Computed values

Formula & Symmetry & System & Method & Remark & Result \\
\hline
ordered Al0.5Ga1.5Ge2O7 & P1 & - & GGA-PBEsol & - & cell volume per atom 12.0 A^3/atom \\
CuSiO3 & Pmma & substitutional P impurity at the Cu site, 1 of 6 replaced & rVV10 & not the ground state & net μ_spin per cell 4 μB; largest local spin magnetic moment μ_spin 0.633 μB \\
In2Ga6As6BiP & Pm & - & PET-OMat-S (machine-learned potential) & - & G_VRH 28.80 GPa; VRH Young's modulus 72.90 GPa; ω_max(Γ) of the simulation cell 312.0 cm⁻¹; mixing energy relative to InGa3As3P and InGa3As3Bi in the R3m structure 13.27 meV/atom; VRH Poisson's ratio 0.266; longitudinal acoustic velocity (polycrystalline average) 4.108 km s⁻¹ \\
Ag8Cu & P-1 & (001) facet, 18.3 Å thick & r2SCAN+D3(BJ)-ATM & - & D(E) averaged from about 0.2 eV below to about 0.2 eV above EF 0.269 states/eV per atom \\
Zr5S8 & R-3m & - & r2SCAN+D3(BJ) & - & D(E) averaged from about 0.4 eV below to about 0.4 eV above EF 0.353 states/eV per atom \\
Mn2Ni5Si & Pbam & substitutional Fe impurity at the Mn site, 1 of 8 replaced & HSE12s & - & D(E) averaged from about 0.4 eV below to about 0.4 eV above EF 0.123 states/eV per atom; DOS spin polarization near EF 66.94 %; net μ_spin per cell 49.25 μB; largest local spin magnetic moment μ_spin 4.112 μB \\
ordered Cd0.2Hg0.2Zn0.6Te & Cm & (010) facet, 4.4 Å thick & r²SCAN & - & E_vac − E_CBM 3.21 eV \\
ordered Nb2W0.5Mo2.5 & P4/mmm & (110) facet, 6.8 Å thick & r2SCAN+SOC & doubtful: it includes the strain energy of another functional's geometry & γ_surf 2.96 J/m² \\
PtAg5 & P4/mmm & (110) surface, 8.0 Å film & GGA-PBEsol & - & work function Φ 4.60 eV \\
Sr4CuNi3Ge2Si2 & Fmm2 & - & MACE-MPA-0 (machine-learned potential) & - & bulk modulus B0 28 GPa \\
Pd5Ni2 & I4/mmm & (100) facet, 4.0 Å thick & r2SCAN+SOC & - & magnetization M 0.53 μB per atom \\
Ca2Ir2InSn3 & Cm & neutral Sn interstitial, 32 atoms/cell & r²SCAN & - & D(E) averaged from about 0.4 eV below to about 0.4 eV above EF 0.335 states/eV per atom \\
SnTe2 & P-3m1 & - & GGA-PBEsol & - & cell volume per atom 30.1 A^3/atom \\
Ba4P2S & I4_1/amd & neutral F at an interstitial site, 28 atoms/cell & r2SCAN+D3(BJ) & - & calculated max. energy gap near EF 1.314 eV; calculated E_gap (HOMO-LUMO) 0.000 eV \\
CsCrSe2 & R3m & - & HSE & - & C44 24.11 GPa; largest local spin magnetic moment μ_spin 3.247 μB; VRH Poisson's ratio 0.243; longitudinal acoustic velocity (polycrystalline average) 3.913 km s⁻¹; transverse sound velocity vt of the polycrystalline aggregate 2.279 km s⁻¹; Debye characteristic temperature from elastic data 252.9 K \\
Cs2MnF2Cl4 & I4/mmm & - & HSE & - & calculated band gap 2.13 eV \\